Task: estimate the PBEsol ΔSCF on r²SCAN geometries result for the F_O defect in monoclinic hafnium(IV) oxide (charge -1, on the O site with 3 Hf at 2.04 to 2.14 Å, atom: Hf with 6 O at 2.07 to 2.28 Å and 1 F at 2.24 Å, 2.2 Å from the defect) (remark: such values missed their lab check, which had only other elements; the frozen core may make Hf's shifts 10 to 20% too large; less sure, as charge may have moved towards the hole).
Answer: Hf 4f core-level shift relative to the perfect crystal -1.47 eV

Q: What does rev-vdW-DF2 give for the band of the Hf-N stretch of N bonded to two C and Hf (mixed with the rock of CH3 bonded to C; 2 modes per cell) at the reacting site after the step O-H* + O-Hf(NEtMe)3* → (O)2Hf(NEtMe)2* + HNEtMe (earlier: Hf(NEtMe)4 binds at O-H and loses NEtMe as HNEtMe) on amorphous SiO2 with 4.1 OH/nm² (cell area 1.5 nm²) (remark: such values missed their lab check in r2SCAN+rVV10; one small patch, and a learned potential made the glass; the product may have lower forms)?
A: The intensity-weighted band center in the harmonic approximation is 567 cm⁻¹.

Q: What does r²SCAN+rVV10 give for ferroelectric t-PbTiO3(001) (P4mm) between (001)-oriented platinum plates with no voltage across them (17 cation planes thick, ending in PbO, fcc Pt strained to fit the film, abrupt single-domain model, with La in place of all the outermost cations at its top interface, polarized away from the top interface, planes counted from the interface that the polarization points away from) (remark: not checked against measurements)?
A: The polar cation–anion offset (out of plane, cation plane no. 7) is 0.41 Å, the polar cation–anion offset (out of plane, cation plane no. 8) is 0.31 Å, the polar cation–anion offset (out of plane, cation plane no. 9) is 0.41 Å, the polar cation–anion offset (out of plane, cation plane no. 10) is 0.31 Å, the polar cation–anion offset (out of plane, cation plane no. 11) is 0.41 Å and the polar cation–anion offset (out of plane, cation plane no. 12) is 0.31 Å.

Q: What does harmonic transition-state theory on optB88-vdW//rev-vdW-DF2 give for decomposition of adsorbed Ni(CO)3 to adsorbed Ni(CO)2 and adsorbed CO on Ni/Si-terminated NiSi(111) (remark: the same calculation in rev-vdW-DF2 missed its lab check on barriers)?
A: The base-10 logarithm of the forward reaction rate constant in s⁻¹ at 200 °C is 12.5, the base-10 logarithm of the forward reaction rate constant in s⁻¹ at 300 °C is 12.5, the base-10 logarithm of the forward reaction rate constant in s⁻¹ at 400 °C is 12.5 and the log10 of the backward rate constant in site⁻¹ s⁻¹ at 300 °C and unit coverages is 8.9.

Task: estimate the HSE06 on r²SCAN geometries result for an H atom (neighbours Zn at 1.68 Å (which has 3 O), In at 1.92 Å (5 O); nearest O at 2.49 and 2.64 Å) at interstitial H (charge -1; as H on metal; nearest metals Zn at 1.7 Å, In at 1.9 Å, Ga at 2.4 Å, Zn at 3.2 Å and In at 3.3 Å) in a-In–Ga–Zn–O with cation ratio In:Ga:Zn = 3:1:2 (remark: such values missed their lab check, which had only other elements; a learned potential made the glass; usually not the lowest form at this charge).
Answer: ²H C_Q 0.064 MHz and EFG asymmetry parameter η 0.26

Q: What does PBE0-D3(BJ) give for the gas-phase reaction ZrCp(OiPr)3 → ZrCpH(OiPr)2 + Me2CO?
A: The modulus of the imaginary harmonic frequency of the transition structure is 72 cm⁻¹, the C···H separation in the TS structure for the bond undergoing scission is 2.211 Å, the Zr···O separation in the TS structure for the bond undergoing scission is 2.446 Å and the TS Zr-H bond distance (bond being made) is 1.898 Å.

Task: estimate the r²SCAN+rVV10 result for HBr adsorbed on bare In0.5Ga0.5As(110) (coverage 0.69 per nm², intact) (remark: the alloy is an ordered stand-in; at best metastable, as a reacted form is lower in r2SCAN+rVV10).
Answer: shortest interfacial Br-In bond, adsorbate Br to substrate In 3.08 Å and largest change in d(Br–H) from the free to the adsorbed molecule 0.011 Å

Q: What does rev-vdW-DF2 give for the reaction Ir(CH2CHCCH2)(Cp)* → Ir(Cp)* + CH2CHCCH2* on Ir(111) (remark: this method puts whole depositions too far uphill)?
A: The reaction energy with each species adsorbed separately is -0.27 eV.

Task: estimate the r2SCAN result for regular O site near the interface between amorphous InGaZnO4 and amorphous Al2O3 on top of it (1.4 Å into the amorphous Al2O3 from interface 2, total charge +1, reaction: among the atoms of O-H, a step that breaks In-O, In-O, In-O, Zn-O, O-Al, O-H, Al-O and Al-O and forms In-O, In-O, In-O, O-Al, O-Al and O-H) (remark: one path at one site in one model; a more direct path may be much lower; may include a change elsewhere in the stack; an end point may not be fully relaxed; the products have a lower arrangement; only H's modes are counted; not checked against measurements).
Answer: ZPE correction to the forward barrier (H) -0.144 eV, ZPE correction to E_a,fwd with D in place of H -0.102 eV, ZPE correction to the reverse activation energy (H) -0.110 eV, zero-point vibrational energy correction to the reverse activation barrier, deuterium isotope -0.078 eV, ZPE correction to the reaction energy (H) -0.034 eV and ZPE correction to ΔE_rxn with D in place of H -0.024 eV

Task: estimate the HSE06 result for the N_i defect in cubic diamond (carbon) (remark: a lower state may be missing; this method missed its lab check).
Answer: highest stable charge state 1 e and lower limit of the stable charge states -1 e

Q: What does r²SCAN+rVV10 give for Mo-site Ru in free-standing 2H-MoS2 single layer (remark: a lower bound, as the guest's own compounds aren't counted; not checked against measurements)?
A: The formation energy E_f of the neutral defect in the Mo-rich limit, relative to hcp Ru is 3.01 eV and the formation energy E_f of the neutral defect in the S-rich limit, relative to hcp Ru is 0.24 eV.

Q: What does RPBE//rev-vdW-DF2 give for AlH2Cl(a) → AlHCl(a) + H(a) on RhAl(110)-Al/Rh (remark: an earlier saddle may be higher)?
A: The E_a from the adsorbed reactant is 0.02 eV and the apparent activation energy relative to the gas-phase reactant is -2.57 eV.

Task: estimate the rev-vdW-DF2//r²SCAN+rVV10 result for the removal of one surface atom as GeF4(g) on H-capped Si0.5Ge0.5(100)-(2×1) (one H per dimer atom) after uptake of 4.9 HF per nm² (1.23 nm² surface cell) (remark: not checked against measurements; a rebuilt layer, which a real surface needn't reach; an upper bound; one random arrangement of the alloy).
Answer: minimum removal energy over the sites sampled, any ligands coming from the surface 4.78 eV

Task: estimate the PBEsol (partly with r²SCAN force constants) + T-matrix and Boltzmann transport result for the Cu_i defect in zinc-blende aluminum monophosphide (charge state +1, free-carrier scattering neglected, defect concentration 1 × 10²⁰ cm⁻³) (remark: the same calculation in r2SCAN missed its lab check on dopants that give free carriers; the defect's scattering is probably a little low).
Answer: average inverse relaxation time for phonon-defect scattering at 1 THz (force-constant change ΔK only) 0.0068 ns⁻¹, average inverse relaxation time for phonon-defect scattering at 1.5 THz (force-constant change ΔK only) 0.057 ns⁻¹, average inverse relaxation time for phonon-defect scattering at 2 THz (force-constant change ΔK only) 0.34 ns⁻¹, average inverse relaxation time for phonon-defect scattering at 3 THz (force-constant change ΔK only) 18 ns⁻¹, average inverse relaxation time for phonon-defect scattering at 4 THz (force-constant change ΔK only) 35 ns⁻¹ and average inverse relaxation time for phonon-defect scattering at 6 THz (force-constant change ΔK only) 57 ns⁻¹

Task: estimate the CCSD(T)//PBE0-D3(BJ) result for the gas-phase reaction BF2(OH) → BF(OH) + F (remark: not checked against measurements).
Answer: reaction enthalpy for bond cleavage at 298 K 704.6 kJ mol⁻¹

Task: estimate the unimolecular rate theory on ωB97M-V//PBE0-D3(BJ) result for gaseous Al(acac)I2 (10 Pa in 100 Pa of N2, acac: acetylacetonate) (remark: this method missed its lab check on main-group rates; faster routes may be missing).
Answer: log₁₀ k_uni,tot (s⁻¹), upper bound for one-step decomposition at T = 100 °C -27.9, log₁₀ k_uni,tot (s⁻¹), upper bound for one-step decomposition at T = 200 °C -18.0, log₁₀ k_uni,tot (s⁻¹), upper bound for one-step decomposition at T = 300 °C -12.4, log₁₀ k_uni,tot (s⁻¹), upper bound for one-step decomposition at T = 400 °C -8.4 and minimum possible temperature for the overall single-step unimolecular decomposition rate to reach 0.01 s⁻¹ 660 °C